DFT results

We ran r2SCAN + spin-orbit coupling on BaNb4O6 (space group P4/mmm) (r2SCAN structure) and found that its G/A (ballistic) across (001) is 0.250 ×10¹⁵ S/m², its G/A (ballistic) across (100) is 0.319 ×10¹⁵ S/m², its G/A (ballistic) across (110) is 0.276 ×10¹⁵ S/m², its G/A (ballistic) across (101) is 0.323 ×10¹⁵ S/m² and its G/A (ballistic) across (111) is 0.296 ×10¹⁵ S/m².
We ran LAK on La4MgIr (space group F-43m) (r2SCAN structure) and found that its G/A (ballistic) across (001) is 0.174 ×10¹⁵ S/m², its G/A (ballistic) across (110) is 0.167 ×10¹⁵ S/m² and its G/A (ballistic) across (111) is 0.169 ×10¹⁵ S/m².
We ran DFT (PBEsol) on YCoAl2 (space group Cmcm) (r2SCAN structure, axes a < c < b) and found that its G/A (ballistic) across (111) is 0.617 ×10¹⁵ S/m².
When D022 TaNi3 (space group I4/mmm) is calculated with LAK (remark: not checked against measurements), the G/A (ballistic) across (001) is 0.545 ×10¹⁵ S/m², the G/A (ballistic) across (100) is 0.519 ×10¹⁵ S/m², the G/A (ballistic) across (110) is 0.565 ×10¹⁵ S/m², the G/A (ballistic) across (101) is 0.531 ×10¹⁵ S/m², the G/A (ballistic) across (111) is 0.567 ×10¹⁵ S/m² and the orientation-averaged ballistic conductance per unit area is 0.552 ×10¹⁵ S/m².
When A15 Nb3Al (space group Pm-3n) is calculated with DFT (PBEsol) (remark: not checked against measurements; the lattice has imaginary phonons at 295 K in one or more functionals), the G/A (ballistic) across (001) is 0.945 ×10¹⁵ S/m², the G/A (ballistic) across (110) is 0.992 ×10¹⁵ S/m², the G/A (ballistic) across (111) is 0.999 ×10¹⁵ S/m² and the orientation-averaged ballistic conductance per unit area is 0.984 ×10¹⁵ S/m².
We ran r2SCAN meta-GGA on LuMo6S8 (space group R-3) (r2SCAN structure) and found that its G/A (ballistic) across (0001) is 0.253 ×10¹⁵ S/m², its G/A (ballistic) across (10-10) is 0.0931 ×10¹⁵ S/m², its G/A (ballistic) across (11-20) is 0.0931 ×10¹⁵ S/m² and its G/A (ballistic) across (10-11) is 0.166 ×10¹⁵ S/m².
We ran r2SCAN meta-GGA on ScNiB4 (space group Pbam) (r2SCAN structure, axes c < a < b) and found that its G/A (ballistic) across (111) is 0.538 ×10¹⁵ S/m².
We ran r2SCAN + spin-orbit coupling on LaCoGe3 (space group I4mm) (r2SCAN structure) and found that its G/A (ballistic) across (001) is 0.374 ×10¹⁵ S/m², its G/A (ballistic) across (100) is 0.331 ×10¹⁵ S/m², its G/A (ballistic) across (110) is 0.328 ×10¹⁵ S/m², its G/A (ballistic) across (101) is 0.353 ×10¹⁵ S/m² and its G/A (ballistic) across (111) is 0.340 ×10¹⁵ S/m².
When Lu2Au2In (space group P4/mbm) (r2SCAN structure) is calculated with r2SCAN + spin-orbit coupling, the G/A (ballistic) across (001) is 0.630 ×10¹⁵ S/m², the G/A (ballistic) across (100) is 0.268 ×10¹⁵ S/m², the G/A (ballistic) across (110) is 0.259 ×10¹⁵ S/m², the G/A (ballistic) across (101) is 0.599 ×10¹⁵ S/m² and the G/A (ballistic) across (111) is 0.573 ×10¹⁵ S/m².
We ran LAK on Li2PtIn (space group F-43m) (r2SCAN structure) and found that its G/A (ballistic) across (001) is 0.820 ×10¹⁵ S/m², its G/A (ballistic) across (110) is 0.781 ×10¹⁵ S/m² and its G/A (ballistic) across (111) is 0.786 ×10¹⁵ S/m².
When BaAl2Si2 (space group Cmcm) (r2SCAN structure, axes a < c < b) is calculated with HSE06 hybrid DFT, the G/A (ballistic) across (001) is 0.0909 ×10¹⁵ S/m², the G/A (ballistic) across (100) is 0.139 ×10¹⁵ S/m², the G/A (ballistic) across (010) is 0.123 ×10¹⁵ S/m², the G/A (ballistic) across (110) is 0.139 ×10¹⁵ S/m², the G/A (ballistic) across (101) is 0.133 ×10¹⁵ S/m² and the G/A (ballistic) across (011) is 0.106 ×10¹⁵ S/m².
When CrB-type calcium monosilicide is calculated with DFT (PBEsol) (remark: not checked against measurements), the G/A (ballistic) across (111) is 0.346 ×10¹⁵ S/m² and the orientation-averaged ballistic conductance per unit area is 0.308 ×10¹⁵ S/m².